When MoCp2Cl2 adsorbed on Mo(110) is calculated with rev-vdW-DF2 (remark: some starts fell apart, so it may be short-lived), the shortest bond from adsorbate Mo to surface Mo is 3.22 Å, the shortest bond from adsorbate C to surface Mo is 2.22 Å, the shortest bond from adsorbate H to surface Mo is 2.03 Å, the shortest bond from adsorbate Cl to surface Mo is 2.48 Å, the longest Mo-C bond length within the adsorbate is 2.35 Å and the longest C-C bond length within the adsorbate is 1.55 Å.